First-principles data

CH$_{3}$CH$_{2}$OH* → CH$_{3}$CH$_{2}$O* + H* step on the (0001) facet of Ru precovered with 1.3 COD per nm², 1.59 nm² cell, cod: 1,5-cyclooctadiene by rev-vdW-DF2 (remark: this method missed its lab check on clean surfaces' barriers; it binds differently on the clean surface; the clean surface's cell may differ in width) -> E$_{TS}$(covered) − E$_{TS}$(clean), both relative to the gas phase -0.01 eV
reaction Ru(acac)2(CO)2* → Ru(acac)(CO)2* + acac* on Al-terminated RuAl(100) precovered with 1.9 acac per nm², 1.61 nm² cell, acac: acetylacetonate by rev-vdW-DF2 (remark: this method missed its lab check on clean surfaces' barriers; the barrier may be far too high, as the path may not begin at the reactant's lowest pose; the clean surface was searched harder than the layer; it binds differently on the clean surface) -> E$_{TS}$(covered) − E$_{TS}$(clean), both relative to the gas phase 1.23 eV
the reaction CH3CH(CH3)OH* → CH3CH(CH2)OH* + H* on Ir(111) precovered with 1.9 (MeCp) per nm², 1.61 nm² cell by rev-vdW-DF2 (remark: this method missed its lab check on clean surfaces' barriers; it binds differently on the clean surface; the clean surface's cell may differ in width) -> E$_{TS}$(covered) − E$_{TS}$(clean), both relative to the gas phase 0.34 eV
reaction Ti(C6H6)2* → Ti(cyclo[CCHCHCHCHCH])(C6H6)* + H* on Si-terminated C54-TiSi2(111) precovered with 13.2 H per nm², 1.82 nm² cell by r2SCAN+rVV10//rev-vdW-DF2 (remark: the same calculation in rev-vdW-DF2 missed its lab check on clean surfaces' barriers; the layer has a lower arrangement that the search missed; the surface itself rearranges; counts from the reactant's rearranged layer; the search may have missed a lower arrangement of the layer; may include a further rebuilding of the surface; it binds differently on the clean surface) -> E$_{TS}$(covered) − E$_{TS}$(clean), both relative to the gas phase 0.78 eV
the reaction Ni(CH2CHCH2)(Cp)* → Ni(cyclo[CCHCHCHCH])(CH2CHCH2)* + H* on Ni/Si-terminated NiSi(111) precovered with 1.7 CH2CHCH2 per nm², 1.16 nm² cell by rev-vdW-DF2 (remark: this method missed its lab check on clean surfaces' barriers; the barrier may be far too high, as the path may not begin at the reactant's lowest pose; it binds differently on the clean surface) -> E$_{TS}$(covered) − E$_{TS}$(clean), both relative to the gas phase -0.06 eV
CH$_{3}$CH$_{2}$I* → CH$_{2}$CH$_{2}$I* + H* on Mo(110) precovered with 5.3 I/nm², 1.12 nm² cell by optB88-vdW//rev-vdW-DF2 (remark: the same calculation in rev-vdW-DF2 missed its lab check on clean surfaces' barriers; the barrier may be too high, as the path starts above the reactants' lowest state; the clean surface's value is doubtful; the saddle is mainly another motion than the bond's breaking; further bonds break past the saddle) -> E$_{TS}$(covered) − E$_{TS}$(clean), both relative to the gas phase 1.10 eV
reaction Rh(MeCp)(chd)* → Rh(cyclo[CH2CHCHCHCHCH])(MeCp)* + H* on Rh(211) precovered with 7.3 CO per nm², 1.78 nm² cell, chd: 1,3-cyclohexadiene by optB88-vdW//rev-vdW-DF2 (remark: the same calculation in rev-vdW-DF2 missed its lab check on clean surfaces' barriers; the barrier may be too low, as DFT didn't follow the whole path; the clean surface's value is doubtful) -> E$_{TS}$(covered) − E$_{TS}$(clean), both relative to the gas phase 1.24 eV
the reaction NH2* → NH* + H* on Ru/Si-terminated CsCl-type RuSi(110) precovered with 14.4 Si per nm², 0.97 nm² cell by optB88-vdW//rev-vdW-DF2 (remark: the same calculation in rev-vdW-DF2 missed its lab check on clean surfaces' barriers) -> E$_{TS}$(covered) − E$_{TS}$(clean), both relative to the gas phase -0.76 eV
the reaction SiH2Cl2* → SiHCl2* + H* on Si-terminated NbSi2(10-12) precovered with 13.7 Si per nm², 1.53 nm² cell by optB88-vdW//rev-vdW-DF2 (remark: the same calculation in rev-vdW-DF2 missed its lab check on clean surfaces' barriers; the layer has a lower arrangement that the search missed; the surface itself rearranges; it binds differently on the clean surface) -> E$_{TS}$(covered) − E$_{TS}$(clean), both relative to the gas phase 0.87 eV
the reaction Al(CH3)2Cl* → Al(CH3)2* + Cl* on Al/Co-terminated CoAl(110) precovered with 3.3 PF3 per nm², 0.91 nm² cell by r2SCAN+rVV10//rev-vdW-DF2 (remark: the same calculation in rev-vdW-DF2 missed its lab check on clean surfaces' barriers; the energy of spin polarization is rev-vdW-DF2's; the saddle is mainly another motion than the bond's breaking; the slab's lower magnetic state isn't used; the clean surface's value is doubtful) -> E$_{TS}$(covered) − E$_{TS}$(clean), both relative to the gas phase 0.33 eV
reaction SiO* → O* + Si* on Si-terminated Mo3Si(110) precovered with 11.8 O per nm², 1.35 nm² cell by rev-vdW-DF2 (remark: this method missed its lab check on clean surfaces' barriers; the layer has a lower arrangement that the search missed; the barrier may be too high, as the path starts above the reactants' lowest state; the saddle has no imaginary mode on a rigid slab; the surface itself rearranges; the layer rearranges into a higher form than its reference, and a lower one may exist) -> E$_{TS}$(covered) − E$_{TS}$(clean), both relative to the gas phase 1.06 eV
the reaction AlI3* → AlI2* + I* on Al-terminated θ-CuAl2(001) precovered with 15.7 Al per nm², 1.46 nm² cell by RPBE//rev-vdW-DF2 (remark: the clean surface's value is doubtful) -> E$_{TS}$(covered) − E$_{TS}$(clean), both relative to the gas phase 0.13 eV